First-principles data

According to PET-MAD-S 1.6 (machine-learned potential), tetragonal Pb4Pt4YLa (space group P4mm, #99) has a lowest optical-branch frequency at the BZ center (negative for an imaginary mode) of -52.00 cm⁻¹. According to MACE-MPA-0 (machine-learned potential), Au2Na (space group Fd-3m) (on the lattice of Au2Bi) has a lowest optical-branch frequency at the BZ center (negative for an imaginary mode) of 50.28 cm⁻¹. According to r²SCAN, cubic RbCaBr3 (rubidium calcium tribromide) (space group Pm-3m, #221) has a lowest optical-branch frequency at the BZ center (negative for an imaginary mode) of 11.44 cm⁻¹. According to PET-OMat-S (machine-learned potential), orthorhombic ZrHfN (space group Cmmm, #65) (uniaxial strain ε = -2% along [010]) has a lowest optical-branch frequency at the BZ center (negative for an imaginary mode) of -35.16 cm⁻¹. At the SevenNet-0 (machine-learned potential) level, AgCu2Ti (space group F-43m) shows a lowest optical-branch frequency at the BZ center (negative for an imaginary mode) of 86.58 cm⁻¹. Experimentally, unstrained SrO (rock-salt, Fm-3m) has an electronic permittivity of 3.2. At the GGA-PBEsol level, rock-salt SrO (space group Fm-3m) (+1% uniaxial strain along [001]) shows a lowest optical-branch frequency at the BZ center (negative for an imaginary mode) of 181.1 cm⁻¹ and an average electronic part of the relative permittivity of 3.883. At the rigid-ion Morse (force field) level, orthorhombic Sn2ZrBa3O9 (space group Cmmm, #65) shows a lowest optical-branch frequency at the BZ center (negative for an imaginary mode) of 95.34 cm⁻¹. According to optB86b-vdW, a sheet of TaSe2 has a lowest optical-branch frequency at the BZ center (negative for an imaginary mode) of 143.2 cm⁻¹. At the GGA-PBE level, tetragonal Hg2MgN2 (space group I4/mcm, #140) shows a lowest optical-branch frequency at the BZ center (negative for an imaginary mode) of -159.6 cm⁻¹. According to MACE-MPA-0 (machine-learned potential), tetragonal Al5Ni (space group P4/mmm, #123) has a lowest optical-branch frequency at the BZ center (negative for an imaginary mode) of 72.01 cm⁻¹. At the GGA-PBE level, CuAu-ordered GaSb0.5As0.5 (sheared by +2.25% between the [110] and [001] axes) shows a lowest optical-branch frequency at the BZ center (negative for an imaginary mode) of 59.87 cm⁻¹. At the GGA-PBEsol level, Lu (space group P63/mmc) shows a lowest optical-branch frequency at the BZ center (negative for an imaginary mode) of 72.34 cm⁻¹.